DFT results

single Ag atom adsorbed on the H-passivated Ge(100)-2×1 surface with one H per dimer atom
functional: r²SCAN+rVV10
remark: this method missed its lab check on metal adatoms; it lies within the top layers, so is no ordinary adatom; may depend on the cell and k-mesh
adsorption energy relative to the free atom (negative = bound): -1.207 eV

MFM capacitor at V = 0 (film: Pca21 ZrO₂ (001), both electrodes: TiN (111) with Ti termination), 8 cation planes thick, rock-salt TiN strained to fit the film, abrupt single-domain model, polarization counted from cubic fluorite, with 1/2 F added for each outermost cation at its top interface
functional: PBEsol on r²SCAN+rVV10 geometries
remark: not checked against measurements
energy difference between the two polarisation directions (upward minus downward): -0.10 J/m^2

freestanding (010)-oriented ZrO₂ thin film 2 cation layers thick, cut from the ferroelectric orthorhombic Pca2_1 phase, bulk P ∥ c, clean slab
functional: r²SCAN+rVV10
remark: not checked against measurements; it may have no barrier to the lower form; only metastable
effective coordination number in cation layer 1 from the surface, averaged over both faces: 5.3

wurtzite GaN (space group P63mc), Ca on Ga's site next to Fe on Ga's site, charge +1, spin 5/2, about Cs symmetry, nucleus: N with 3 Ga at 1.97 Å and 1 Ca at 2.31 Å, 5.3 Å from the atom with the most spin
functional: hybrid DFT (HSE06)
remark: the ground state is unsure
smallest-magnitude principal value of the ¹⁴N hyperfine tensor: -1.74 MHz
¹⁴N A-tensor eigenvalue of intermediate magnitude: -1.75 MHz
¹⁴N HFC tensor principal value of greatest magnitude: 19.4 MHz
part of the ¹⁴N hyperfine constant a_iso due to core-electron spin polarization: -7.17 MHz

amorphous InGaZnO₄ quenched at 3 K/ps, O atom (neighbours Ga at 1.83 Å (which has 4 O), Zn at 1.98 Å (5 O), Zn at 2.02 Å (4 O), In at 2.24 Å (6 O); 2.24 Å from the defect) at an O vacancy (charge +2; the missing O was bonded to 2 Ga and 2 Zn; nearest metals Ga at 2.1 Å, Zn at 2.2 Å, Zn at 2.3 Å, Ga at 2.4 Å and In at 3.4 Å)
functional: DFT (r2SCAN)
remark: such values missed their lab check; a learned potential made the glass
¹⁷O NMR quadrupolar coupling parameter C_Q: -2.98 MHz
asymmetry parameter η of the electric field gradient tensor: 0.79

HfB₂ (space group No. 191), interstitial nitrogen diffusion
functional: DFT (r2SCAN)
remark: not checked against measurements; a lower path may have been missed
E_m (3D diffusion, without ZPE): 1.47 eV
migration energy for three-dimensional diffusion including zero-point energy: 1.45 eV

Al₂Cu (space group No. 140), freestanding 1.12-nm-thick (101)-oriented thin film, 18-atomic-layer slab, Al-terminated on both sides, unrelaxed spacing of 0.34 Å to the subsurface Cu layer, ordered O adlayer (4.3 atoms/nm²) on the top surface, T = 300 K, transport along [1-1-1], projected onto atomic spheres
functional: DFT (r2SCAN)
G_ads/G_total (ballistic, adsorbed O): 3.2 %
ballistic conductance projected onto layer 1 from the top (Al), normalised to the total: 2.4 %
ballistic conductance projected onto layer 2 from the top (Cu), normalised to the total: 8.2 %
ballistic conductance projected onto layer 3 from the top (Al), normalised to the total: 3.0 %
ballistic conductance projected onto layer 4 from the top (Al), normalised to the total: 3.4 %
ballistic conductance projected onto layer 5 from the top (Cu), normalised to the total: 8.9 %

reactant complex of the gas-phase protolysis Co(tmeda)Cl2 + HN(CH3)2 → Co(N(CH3)2)(tmeda)Cl + HCl, quartet; tmeda: tetramethylethylenediamine
functional: PW6B95-D3(BJ)//ωB97X-D3(BJ)
remark: not checked against measurements
relative enthalpy at 298 K (vs. separated reactants): -62.8 kJ mol⁻¹

pristine aluminum (111) substrate, Cl atom (in AlCl2; bonded to Al, and to Al of the surface) of the adsorbed product of the step AlCl3 → AlCl2* + Cl*, areal coverage of 0.91 per square nanometer
functional: r²SCAN+rVV10
remark: the product may have lower forms
d(Cl–Al): 2.24 Å
length of the Cl-Al bond to the substrate: 2.53 Å
Δz above the uppermost heavy atom of the adsorbate-free surface: 2.7 Å

pristine tungsten (110) substrate, C atom (in C5H13O2Si; bonded to 3 H and C) of reacted Si(nPr)(OMe)3 (split into C5H13O2Si (on W) and CH3O (on W)), areal coverage of 0.67 per square nanometer
functional: RPBE ΔSCF on r²SCAN+rVV10 geometries
remark: not checked against measurements; other products may be lower; the hole is probably overscreened in this small cell; a charge-transfer final state, so the main line may lie higher
core-level C 1s binding-energy shift (relative to C bonded to 3 H and C in gaseous Si(nPr)(OMe)3, after adding the adsorbate-free surface's work function): -0.24 eV

otherwise clean Si(111)-2×2 with adatoms, band of the Si-H stretch of SiH bonded to four Si (one mode per cell) at the reacting site before the step H* + H* → H2(g) (at an adatom and the nearest rest atom (Si-H and Ge-H)), 1.5 nm² cell
functional: DFT (PBEsol)
remark: not checked against measurements; rough, from few k-points
I_IR per cell (in-plane, x + y): 0.0 km/mol

interstitial H near the Al₂O₃–InP(001) interface (In-terminated InP), 0.3 Å into the InP from interface 2, the lower cation-terminated (001) face of InP against Al2O3, bonded to 1 O at charge +1, bonded to 1 O at charge -1, Fermi level at the VBM of InP, against H2 molecules
functional: DFT (r2SCAN)
remark: one site in one model; the H stays a proton, with its electrons on the stack's own atoms; not converged with the cell's size; not checked against measurements
formation energy, charge state -1: 1.58 eV

monoclinic HfO₂, nearest-neighbor Zr_Hf–Oᵢ pair, charge +1, spin 1/2, about C1 symmetry, nucleus: Hf with 7 O at 2.05 to 2.26 Å, 3.22 Å from the atom with the most spin
functional: hybrid DFT (HSE06)
remark: this charge is never the stable one; the isotropic part lacks core polarization
isotropic component of the ¹⁷⁷Hf hyperfine tensor: -5.48 MHz
¹⁷⁷Hf dipolar HFC A_dip (A∥ = A_iso + 2A_dip): 0.37 MHz

HfF4(-111), reaction Hf* + 4 F* + H(Me2amd)(g) → Hf vacancy + HfF3(Me2amd)(g) + HF(g) (Me2amd = N,N'-dimethylacetamidinate) at a top Hf atom (originally bonded to 6 F), 1.78 nm² cell
functional: ωB97M-V//r²SCAN+rVV10
remark: r2SCAN+rVV10 missed its lab check on which materials etch
total reaction energy per atom removed: 3.10 eV

electron-impact ionization of gaseous YCl₃(thf) releasing the atomic ion Cl⁺ and leaving neutral YCl₂(thf), with 2 outgoing electrons, thf: tetrahydrofuran
functional: r²SCAN-D4//ωB97X-D3(BJ)
remark: not checked against measurements
E_th (thermochemical, 0 K): 18.66 eV

a-In–Ga–Zn–O with cation ratio In:Ga:Zn = 1:4:1, O atom (bonded to 1 In and 2 Ga; 3.15 Å from the defect) at interstitial H (charge +1; as a hydroxyl; nearest metals Zn at 2.4 Å, Ga at 2.6 Å, In at 2.7 Å, Ga at 2.9 Å and Ga at 3.3 Å)
functional: HSE06 on r²SCAN geometries
remark: such values missed their lab check; a learned potential made the glass
¹⁷O NMR quadrupolar coupling parameter C_Q: 5.43 MHz

non-crystalline SnO₂, reaction Sn-O + HBr → Sn-Br + H-O of one molecule with one Sn-O bond, one bond chosen as representative, 2.05 Å long, coordination 6 O at the attacked Sn and 3 Sn at the leaving O, angles to the bond at that O 102° and 130°
functional: transition-state theory on r²SCAN+rVV10
remark: not checked against measurements; a learned potential made the glass; other bonds change too; no tunnelling or back reaction
log10 of the pre-exponential factor in s⁻¹ at 25 °C, including the zero-point contribution: 13.4
log10 of the pre-exponential factor in s⁻¹ at 400 °C, including the zero-point contribution: 13.3
log10 of the pre-exponential factor in s⁻¹ at 900 °C, including the zero-point contribution: 13.2

oxygen vacancy near the interface of silicon (111) with SiO₂, 2.2 Å into a-SiO₂ from interface 2, 2 Si neighbors (E_F = E_VBM of Si, μ set by O₂ molecules)
functional: hybrid DFT (HSE06)
remark: one site in one model; the carrier is trapped on other atoms nearby; its rebonding leaves an atom further out short of a bond; not checked against measurements
formation energy, charge state +1: 6.01 eV

indium gallium oxide (amorphous, 2 In per 1 Ga), O atom (bonded to 2 In and 1 Ga; to 3 In and 1 Ga without the defect; 3.03 Å from the defect) at interstitial H (charge +1; as a hydroxyl; nearest metals Ga at 2.5 Å, In at 2.7 Å, In at 2.8 Å, Ga at 3.1 Å and In at 3.1 Å)
functional: DFT (r2SCAN)
remark: not checked against measurements; a learned potential made the glass; includes a lasting rearrangement of the glass; without the cell's charged background, about 0.2 eV higher per unit of positive charge; with the core hole its sign may differ
initial-state chemical shift of the O 1s binding energy from its mean in the defect-free film: -0.16 eV
initial-state O 1s core-level binding energy shift relative to the same atom in the defect-free structure: -0.05 eV

AlRu (space group No. 221), Ti_Al-H_i pair, CsCl-type structure, 108-site supercell, separation 1.90 Å, 2 shared host neighbours, H with 2 Ru and 1 Al neighbours
functional: RPBE on rescaled r²SCAN geometries
remark: not checked against measurements
pair binding energy (positive when binding is favorable): 0.143 eV

Ti→Ni substitution at the coincident-site-lattice interface of C54 TiSi₂(001) and cubic 3C-SiC(111) (Si-terminated), one solute atom per 0.59 nm², matched at 3:7 surface cells, rotated by 10.7°, SiC strained by 1.6% and 1%, with a the shortest axis and c the longest
functional: DFT (r2SCAN)
remark: not checked against measurements; an idealized interface, with no sites tried inside the SiC
ΔE_FS of a substitutional solute, bulk TiSi₂ site to TiSi₂ fracture surface (negative if bound): -2.16 eV

4H-SiC, nearest-neighbor Si_C–V_C pair, on a hexagonal C lattice site and a quasi-cubic C lattice site, respectively, total spin moment 0 μB in the 0 charge state and 1 μB in the -1 charge state
functional: DD-r²SCAN
remark: such values missed their lab check
vertical PL energy, conduction band electron captured by the defect at q = 0: 0.14 eV
vertical optical transition energy for electron ionization at q = -1: 1.22 eV
vertical luminescence energy for valence-band hole capture, initial defect charge -1: 2.28 eV
vertical valence-band-to-defect transition energy, initial charge 0: 3.37 eV

interstitial Au in a-SiCN:H with 39 at.% H, ensemble mean over amorphous models, lowest-energy site in each
functional: PBEsol on r²SCAN geometries
remark: not checked against measurements; the glass is a bond-switching model
(+/−) thermodynamic transition level above the valence band edge: 1.34 eV

low-cristobalite SiO₂ (101) facet terminated by single silanols at 4.9/nm², N atom (in CH6AlN2; bonded to 2 H and N, and to Si of the surface) of the adsorbed product of the step O-AlMe2* + N2H4 → O-AlMe(NHNH2)* + CH4 (earlier: AlMe3 monomer binds at O-H and loses Me as CH4), areal coverage of 0.61 per square nanometer
functional: HSE06 ΔSCF on r²SCAN+rVV10 geometries
remark: not checked against measurements; the product may have lower forms
N 1s BE shift (reference: N attached to N and 2 H in N₂H₄ vapor): 1.19 eV

Pca2₁ Hf₀.₅Zr₀.₅O₂ with 6.25% Sn on the cation sites, film orientation (001), -2% biaxial strain, single quasi-random Hf₁₅Zr₁₅Sn₂O₆₄ supercell, lowest unconstrained path located for switching 32 formula units
functional: DFT (LDA)
remark: not checked against measurements; the path passes a structure below both polar states
polarization switching barrier: 32.4 meV per formula unit

bixbyite In₂O₃ (space group No. 206), Ca_In defect, In site with C2 symmetry, charge state +1, free-carrier scattering neglected, defect concentration 1 × 10²⁰ cm⁻³, at 300 K, within the RTA
functional: HSE06 (partly with r²SCAN force constants) + T-matrix and Boltzmann transport
remark: the same calculation in r2SCAN missed its lab check on dopants that give free carriers; the defect's scattering is probably a little low
frequency up to which the spectral thermal conductivity integrates to 50% of κ_lat: 1.4 THz
phonon mean free path (MFP) at which cumulative κ reaches 50% of the total: 110 nm

AlClF* on Al-terminated D0₂₃ (tI16) ZrAl₃(110)
functional: r²SCAN+rVV10//rev-vdW-DF2
remark: the same calculation in rev-vdW-DF2 missed its lab check
formation energy taking Al(s), HCl(g), HF(g) and H₂(g) as the reference states: -3.81 eV

reaction Ti(N(CH3)2)2Cl2* → Ti(N(CH3)2)2Cl* + Cl* on Si-terminated C54-TiSi2(111) precovered with 13.9 H per nm², periodic surface cell of 1.36 square nanometres
functional: optB88-vdW//rev-vdW-DF2
remark: the same calculation in rev-vdW-DF2 missed its lab check on clean surfaces' barriers; the surface itself rearranges; may include a further rebuilding of the surface; it binds differently on the clean surface
transition-state energy relative to that on the clean surface, both referenced to the gas phase: 1.05 eV

otherwise clean InAs(110) surface, reaction CH3* + H* → CH4(g) (recombinative desorption) at two bonded surface atoms (In-CH3 and As-H), 1.57 nm² simulation cell
functional: rev-vdW-DF2//r²SCAN+rVV10
remark: r2SCAN+rVV10 missed its lab check on barriers
energy barrier: 1.42 eV
reverse barrier from the adsorbed products: 2.11 eV

isolated Ni adatom on Nb(100)
functional: transition-state theory on PBEsol with r²SCAN+rVV10's prefactor
remark: the same calculation in r2SCAN+rVV10 missed its lab check on barriers
per-path rate constant for hopping in the lowest-barrier direction at 25 °C: 3e-05 s⁻¹
per-path rate constant for hopping in the lowest-barrier direction at 100 °C: 0.074 s⁻¹
per-path rate constant for hopping in the lowest-barrier direction at 250 °C: 540 s⁻¹
per-path rate constant for hopping in the lowest-barrier direction at 400 °C: 75000 s⁻¹

reaction Ni(acac)2* + H* → Ni(acac)* + Hacac* on Ni/Si-terminated NiSi(111) precovered with 2.6 H per nm², 1.54 nm² cell, Hacac: acetylacetone (enol), acac: acetylacetonate
functional: rev-vdW-DF2
remark: this method missed its lab check on clean surfaces' barriers; the layer rearranges into a higher form than its reference, and a lower one may exist; the barrier may be far too high, as the path may not begin at the reactant's lowest pose; only an estimate, as no saddle converged
activation energy relative to the separately adsorbed reactants: 1.59 eV

the aqueous oxidation of the Si-H bond of Si-H on the dimer of a nine-atom cage cut from Si(100) and capped with H (a cluster model of silicon) by H2SO5, 3 further explicit waters, etchant at 1 mol/L, its parts already together, one-step oxidation
functional: ωB97M-V/SMD//B3LYP-D4
remark: this method missed its lab check
ΔG_RC relative to isolated reactants (T = 25 °C): 26.2 kJ mol⁻¹
Gibbs free energy of the product complex relative to the separated reactants at 25 °C: -393.7 kJ mol⁻¹